formula & space group & case & method & remark & result \\
\hline
tetragonal Nb2Sn & #136 & (100) facet & r2SCAN & - & surface energy 1.4 J/m² \\
tetragonal AgMg2GaS4 & #121 & - & HSE06 & - & calculated least direct gap 3.33 eV \\
monoclinic GaSb24As7S48 & #8 & - & HSE06 & - & calculated band gap with spin-orbit coupling 1.90 eV \\
tetragonal CaPd2Zn9 & #141 & V_Zn⁰ & r2SCAN & - & change of the net moment by a vacancy 0.00 μB \\
La3Ir3O11 & Pn-3 & (110) surface & the study of a molecule's splitting in DFT (r2SCAN, on a path from the gas that only a learned potential relaxed) & on the O side of (110) & barrier to splitting gaseous H2 in r2SCAN 0 eV \\
AgPS & Pnma & - & HSE06 & - & calculated band gap 0.9 eV \\
Li2C2H2N10·3H2O & P-1 & (100) surface & band alignment in G0W0 (on r2SCAN's bands) & - & ionisation energy by G0W0 7.29 eV; electron affinity by G0W0 at the most stable face 0.22 eV \\
hexagonal LiMoN2 & #194 & V_N⁰ & r2SCAN & - & change of the net moment by a vacancy -3.28 μB \\
rhombohedral Ga7Te10 & #155 & - & r2SCAN with spin-orbit coupling & - & band gap with spin-orbit coupling in r2SCAN 1.06 eV \\
cubic Y16AgZn7S32 & #215 & (310) facet & r2SCAN & - & surface energy 0.7 J/m² \\
perovskite TbVO3 & #62 & - & r2SCAN+U & - & energy of formation -3.3 eV per atom \\
MnRu5Ga4 & P4/mmm & - & r2SCAN & the magnetic order is undecided & largest atomic moment 3.23 μB; magnetisation 0.00 T; size of the spin polarisation at Fermi level 0.00 %; lead of parallel spins over the best other order -1 meV per magnetic atom \\
ScSi3 & Cmcm & (131) surface & r2SCAN & - & work function 4.2 eV \\
rhombohedral Hf3MoC4 & #166 & - & r2SCAN & - & bulk modulus 271 GPa \\
orthorhombic Zn2VN3 & #36 & - & r2SCAN+rVV10 & - & density 5.45 g/cm³; energy above competing phases -113 meV/atom; cohesive energy 4.42 eV/atom \\
hexagonal PtTl & #194 & V_Pt⁰ & r2SCAN with the RPA's correction & - & energy of a vacancy of Pt with the RPA's correction 0.85 eV \\